Computed values

[collision-limit rate theory on PBE0-D3(BJ)//ωB97X-D3(BJ)] the gas-phase ligand exchange SnCl2 + Zn(C2H5)2 → Sn(C2H5)Cl + Zn(C2H5)Cl (remark: not checked against measurements; no saddle was found, and the real rate may be far lower): log10 of an upper limit on the rate constant (cm³ molecule⁻¹ s⁻¹) at 100 °C in the high-pressure limit = -9.6, log10 of an upper limit on the rate constant (cm³ molecule⁻¹ s⁻¹) at 200 °C in the high-pressure limit = -9.6, log10 of an upper limit on the rate constant (cm³ molecule⁻¹ s⁻¹) at 300 °C in the high-pressure limit = -9.5, log10 of an upper limit on the rate constant (cm³ molecule⁻¹ s⁻¹) at 400 °C in the high-pressure limit = -9.5
[r²SCAN] interstitial O2 in amorphous InGaZnO_x (In:Ga:Zn = 3:2:1), at a site beside a void where it rests at charge 0 as a triplet O2 molecule, with O bonded to In at 2.50 Å, and O bonded to no metal (remark: a learned potential made the glass; not checked against measurements, and a related check on crystals missed; one site in one model): effective electron correlation energy (U) = 0.65 eV
[HSE06 ΔSCF on r2SCAN+rVV10 geometries] clean α-Al2O3(0001) surface, C atom (in CH3; bonded to 3 H, and to Al of the surface) of reacted SiHMe3 (split into C2H7Si (on Al and O) and CH3 (on Al)), coverage 0.73 per nm² (remark: its lab check passed, but had no case like this; other products may be lower): C 1s binding energy (referenced to the vacuum level of the adsorbate-free surface, calibrated to one measured line) = 288.14 eV
[CCSD(T)//ωB97X-D3(BJ)] gaseous RuCl4, name: ruthenium tetrachloride (remark: not checked against measurements): anion VDE = 4.77 eV
[r²SCAN] amorphous Ga-Zn-O with Ga:Zn = 2:1, O atom (bonded to 3 Ga at 1.80 to 2.04 Å), defect-free, quenched sample 2 (remark: such values missed their lab check; a learned potential made the glass): ¹⁷O quadrupolar coupling constant C_Q = 4.72 MHz, asymmetry parameter of the nuclear quadrupole interaction = 0.72
[rev-vdW-DF2//r2SCAN+rVV10] bare tungsten(110), full inhibitor layer of butylsilane (bound by SiH3(nBu) → SiC4H11* + ½ H2), 1.48 nm² cell, 4.7 molecules per nm² (remark: r2SCAN+rVV10 missed its lab check on layers' densities and losses; a denser layer of further products may form): mean ΔEr per molecule = -2.62 eV, energy change on re-adsorption of the most loosely bound inhibitor molecule = -2.53 eV
[PBEsol (partly with r2SCAN force constants) + T-matrix and Boltzmann transport] rutile SnO2 [P42/mnm], Li on Sn's site, charge -3, no free-carrier scattering, 1e20 defects/cm³, averaged over directions (remark: the same calculation in r2SCAN missed its lab check on dopants that give free carriers; the defect's scattering is probably a little low): κL at 200 K = 35.3 W/mK, κL at 400 K = 19.5 W/mK, κL at 600 K = 13.5 W/mK
[DD-RSH-CAM] hexagonal La2O3 [P-3m1], Cr on La's site (remark: less sure for a partly filled d or f shell; r2SCAN misplaces the host's 4f levels; the host's gap may be too wide; this method missed its lab check): charge-state transition level (3+/2+) referenced to the VBM = 0.82 eV, charge-state transition level (3+/2+) under the CBM = 5.46 eV, charge-state transition level (2+/+) referenced to the VBM = 1.24 eV, charge-state transition level (2+/+) under the CBM = 5.04 eV, charge-state transition level (+/0) referenced to the VBM = 2.92 eV, charge-state transition level (+/0) under the CBM = 3.36 eV
[rev-vdW-DF2//r2SCAN+rVV10] amorphous HfO2 surface with an OH density of 6.7 nm⁻², reaction O-H* + HfCp(NMe2)3 → O-Hf(C5H5)(NMe2)2* + HNMe2 (HfCp(NMe2)3 = (cyclopentadienyl)tris(dimethylamido)hafnium) at a full inhibitor layer of benzenethiol (bound by PhSH + OH* → C6H5S* + H2O; 4.2 per nm²), 1.19 nm² cell (remark: not checked against measurements; a higher saddle may lie on the way; a surface atom is drawn up, over an unknown barrier; an unconfirmed saddle; one patch of a glass that a learned potential made): apparent activation energy relative to the separated reactants = 2.64 eV, energy barrier with respect to the adsorbed state = 3.38 eV, ΔE‡ shift of the TS level by the inhibitor (inhibited − uninhibited, best site on each) = 4.04 eV
[r2SCAN+rVV10] HfO2 (polar orthorhombic, Pca2_1) co-doped with Y on 6.25% and Ti on 3.12% of cation sites, with charge-compensating vacancies on 1.56% of the O sublattice, stress-free, one quasi-random Hf29Y2TiO63 cell: effective coordination of O atoms = 3.4, mean interatomic distance from O to its bonded neighbors = 2.128 angstrom
[r2SCAN ΔSCF on r2SCAN+rVV10 geometries] clean (111) surface of rhodium, C atom (bonded to 2 H and 2 C) of intact adsorbed EtCOOH, coverage 1.01 per nm² (remark: not checked against measurements; the hole is probably overscreened in this small cell; a charge-transfer final state, so the main line may lie higher): core-level C 1s binding-energy shift (relative to C bonded to 2 H and 2 C in gaseous EtCOOH, after adding the adsorbate-free surface's work function) = -0.41 eV, final-state (screening) part of the C 1s shift (relative to C bonded to 2 H and 2 C in gaseous EtCOOH, after adding the adsorbate-free surface's work function) = -1.56 eV
[HSE06 on r2SCAN geometries] a-InGaZnO4 (low density, 5.53 g/cc), O atom (bonded to 1 In and 2 Ga; 3.62 Å from the defect) at interstitial H (charge +1; as a hydroxyl; nearest metals Zn at 2.3 Å, Ga at 2.4 Å, Zn at 2.8 Å, Zn at 2.9 Å and Zn at 3.1 Å) (remark: such values missed their lab check; a learned potential made the glass): ¹⁷O quadrupolar coupling constant C_Q = 5.00 MHz
[PBE0-D3(BJ)//ωB97X-D3(BJ)] unimolecular decomposition of GeF2Cl2(g) to GeFCl2(g) and F(g) (remark: not checked against measurements): bond dissociation energy D_0 = 4.98 eV
[scalar-relativistic CCSD(T)] isolated neutral H–K atom pair, lowest electronic state found, relative to the separate atoms (remark: not checked against measurements): pair potential V(r) at r = 0.7 Å = 26.95 eV, pair potential V(r) at r = 0.8 Å = 17.93 eV, pair potential V(r) at r = 0.9 Å = 12.42 eV, pair potential V(r) at r = 1 Å = 8.652 eV, pair potential V(r) at r = 1.1 Å = 5.963 eV, pair potential V(r) at r = 1.2 Å = 3.950 eV
[r2SCAN+rVV10 on rev-vdW-DF2 geometries] Si(100)-(2×1):H with one H per dimer Si, ordered monolayer of the alkene C20H40 (Si-H* + R-CH=CH2 → Si-CH2CH2R*, R = octadecyl), 3.38 molecules per nm², 2 per cell (remark: this kind of calculation missed its lab check; such changes were mostly too negative): work function shift ΔΦ on coating (vacuum-level step, excluding band bending) = -0.71 eV
[HSE06 (partly with r2SCAN force constants) + T-matrix and Boltzmann transport] diamond (C), B interstitial defect (B_{i}), neutral, 1 unpaired electron (remark: the same calculation in r2SCAN missed its lab check; leaves out scattering by the defect's spin or reorientation; from a small supercell, whose images affect the defect strongly): κ_lat(300 K) at a defect concentration of 1×10¹⁷ cm⁻³ = 2600 W/mK, phononic thermal conductivity at room temperature with 1 × 10¹⁸ defects per cubic centimeter = 2440 W/mK, κph (T = 300 K, n_def = 1 × 10¹⁹ cm⁻³) = 1700 W/mK, κL at room temperature with 1 × 10²⁰ defects/cm³ = 719 W/mK, phonon thermal conductivity at room temperature and a defect density of 1 × 10²¹ cm⁻³ = 257 W/mK
[HSE06-D3(BJ)//r2SCAN+rVV10 with a ωB97M-V cluster correction] H-terminated Ge(001)-(2×1) except at the reaction site, reaction C2H4(g) → C2H4* (addition to dangling bonds; one C atom bonds to each site) at the two atoms of one dimer (bare Ge and bare Ge), 2.56 nm² cell (remark: r2SCAN+rVV10 missed its lab check on barriers): activation energy with respect to the adsorbed reactant = 0.51 eV, TS energy vs. separated reactants = -0.16 eV, reverse activation energy = 1.36 eV
[r2SCAN on r2SCAN+rVV10 geometries] dehydrated amorphous SiO2 surface exposing strained silicon atoms and bearing 1.4 free OH groups per square nanometer, Hf atom (in Br3Hf; bonded to 3 Br, and to 2 O of the surface) of reacted HfBr4 (split into Br3Hf (on O and Si) and Br (on Si)), coverage 0.69 per nm² (remark: one small patch, and a learned potential made the glass; the surface is metastable, as it has a lower form; other products may be lower): ground-state QTAIM charge of Hf = 2.44 e, Hf Bader charge (core-hole state, incl. hole charge) = 2.46 e, gain in QTAIM electron population of the adsorbate due to the core hole (exaggerates the charge transfer) = 0.40
[optB88-vdW//rev-vdW-DF2] SiH2I(ads) → SiH2(ads) + I(ads) on Si-terminated RhSi(011) (MnP type, axes b < a < c) (remark: the same calculation in rev-vdW-DF2 missed its lab check): activation energy (Ea) relative to the adsorbed reactant state = 0.06 eV
[CCSD(T)//ωB97X-D3(BJ)] gas-phase ion-pair formation e⁻ + SeCl(NEtMe) → SeCl⁻ + NEtMe⁺ (rearranged) + e⁻ (remark: not checked against measurements): thermochemical threshold at 0 K = 5.17 eV
[scalar-relativistic LDA] isolated neutral C–Ga atom pair, lowest electronic state found, head-on collision, by centre-of-mass energy (remark: not checked against measurements): distance of closest approach r0 at E = 1000 eV = 0.3589 angstrom, distance of closest approach r0 at E = 3000 eV = 0.2197 angstrom
[LAK on r2SCAN geometries] amorphous In-Ga-Zn oxide (In:Ga:Zn = 2:2:1), O atom (bonded to 1 In and 2 Ga at 1.81 to 2.09 Å), defect-free, quenched sample 5 (remark: such values missed their lab check; a learned potential made the glass): ¹⁷O quadrupolar coupling constant C_Q = 3.39 MHz
[HSE06 on r2SCAN geometries] amorphous Ga-Zn oxide (Ga:Zn = 1:2), O atom (neighbours Ga at 1.83 Å (which has 4 O), Zn at 1.90 Å (5 O), Zn at 1.94 Å (4 O); 2.51 Å from the defect) at interstitial H (charge 0; as H on metal; nearest metals Zn at 1.7 Å, Zn at 1.9 Å, Zn at 2.9 Å, Zn at 3.0 Å and Ga at 3.1 Å) (remark: a learned potential made the glass; this form is never the stable one in HSE06): ¹⁷O Fermi contact term = -31.0 MHz, smallest-magnitude ¹⁷O A-tensor principal component = 3.0 MHz, oxygen-17 principal hyperfine parameter A of intermediate magnitude = 3.0 MHz, principal ¹⁷O HFCC (largest in magnitude) = -98.0 MHz
[HSE06 on r2SCAN geometries] a-Ga2O3, O atom (bonded to 4 Ga; 3.90 Å from the defect) at interstitial H (charge +1; as a hydroxyl; nearest metals Ga at 2.5 Å, Ga at 2.6 Å, Ga at 2.9 Å, Ga at 3.0 Å and Ga at 3.3 Å) (remark: such values missed their lab check; a learned potential made the glass): ¹⁷O quadrupolar coupling constant C_Q = 3.23 MHz
[r2SCAN+rVV10] polar orthorhombic (Pca21) ZrO2 with Ca on 3.12% of the cation sites and compensating vacancies on 1.56% of the O sites, (001) film at +2% biaxial strain, one quasi-random Zr31CaO63 cell, uniform polarization reversal with the polar and spacer layers swapping roles (remark: not checked against measurements; the path passes a structure below both polar states): barrier height for polarization switching = 17.9 meV per formula unit
[ωB97M-V/SMD//B3LYP-D4] aqueous Si–N cleavage intermediate of Si(NH2)3-N(CH3)2 (cluster model for SiCN) with H3PO4 as the attacking reagent, 3 further explicit waters, etchant at 1 mol/L, associative path; at this point: adduct: WBI of the Si–N bond to the leaving group = 0.43, q_IAO(central Si) = 1.72 e, q_IAO(leaving N) = -0.47 e, Si-O Wiberg bond order (new bond) = 0.63
[ωB97M-V//ωB97X-D3(BJ)] CH2F⁻ formation from CH2FCF2 by gas-phase DEA with loss of neutral CF2, parent molecule: 1,1,2-trifluoroethyl radical (remark: not checked against measurements): thermochemical threshold at 0 K = 2.12 eV
[LDA] rutile cell of 8 TiO2 formula units with 1 Ti replaced with Mg and 1 O atom removed, lowest arrangement found, (110) film at -2% biaxial strain, space group Cm, the ideal rutile cell's axes a ≤ b (remark: not checked against measurements; for one orientation of the dopants; undoped rutile TiO2 comes out much too soft; includes local shifts around the defects): average Ti polar off-centering along a = 0.007 angstrom, b component of the average Ti polar displacement = 0.007 angstrom, mean Ti polar displacement along the c axis = 0.090 angstrom
[ωB97M-V//PBE0-D3(BJ)] gas-phase reaction ZrCp2(NMe2)2 → ZrCp2H(NMe2) + MeN=CH2 (remark: not checked against measurements): ΔH‡ (298 K), one step = 198.8 kJ/mol, Gibbs free energy of activation at 298 K and 1 bar (one step) = 201 kJ/mol, Gibbs free energy of activation at 500 K and 1 bar (one step) = 202 kJ/mol, Gibbs free energy of activation at 700 K and 1 bar (one step) = 205 kJ/mol
[r2SCAN with half a core hole] non-crystalline In–Ga–Zn oxide with [In]:[Ga]:[Zn] = 1:3:2, O atom (of those within 4 Å) whose 1s level changes most at an O vacancy (charge 0) (remark: such values missed their lab check; a learned potential made the glass): E_centroid (O K-edge XAS, 528–548 eV, 1 eV broadening, calibrated to expt. ZnO peak, avg. of the 4 sites bonded to 2 Ga + 1 Zn) = 539.22 eV, E_centroid (O K-edge XAS, 528–548 eV, 1 eV broadening, calibrated to expt. ZnO peak, avg. of the 3 sites bonded to 1 Ga + 3 Zn) = 539.05 eV, E_centroid (O K-edge XAS, 528–548 eV, 1 eV broadening, calibrated to expt. ZnO peak, avg. of the 3 sites bonded to 1 In + 2 Ga) = 538.81 eV, intensity-weighted mean energy of O K-edge absorption in the 528–548 eV range, averaged over the 3 sites where the absorber bonds to 1 In, 2 Ga and 1 Zn, with spectra broadened by 1 eV and calibrated to the measured peak of ZnO = 538.95 eV, E_onset(defect) − E_onset(defect-free) for the O K edge of the same atom, averaged over 16 sites = -0.28 eV, O K-edge XANES onset shift vs. the same atom without the defect (min of 16 sites) = -1.05 eV
[r2SCAN+rVV10] amorphous Si44O66 cell representing SiOₓ at x = 1.5, one H2 molecule, at one cell's bottleneck, in a ring of 8 Si and 6 O atoms, centred 2.05 Å from the nearest atom of the undisturbed glass, closest contact H to O 2.05 Å, at the transition state (remark: the glass is a bond-switching model): net Bader charge on the molecule = -0.01 e, intramolecular bond distance = 0.740 angstrom, displacement of the most displaced atom of the amorphous host = 0.37 angstrom, strain energy E_strain of the host glass = 0.18 eV
[HSE06] CuAu-ordered GaAlAs2, Pb replacing Ga (Pb_{Ga}), an ordered alloy (remark: this method missed its lab check on levels): zero-phonon line (ZPL) for hole capture at q = 0 = 1.36 eV, reorganisation energy λ for hole capture by a centre of charge 0 = 0.20 eV, average phonon energy for hole capture in charge state 0 = 28 meV, Huang–Rhys factor S (lower bound, hole capture, q = 0) = 7.1, classical NMP hole-capture barrier (initial charge state 0) = 1.65 eV, PL band maximum ħω_max for radiative capture of a VBM hole in charge state 0 = 1.16 eV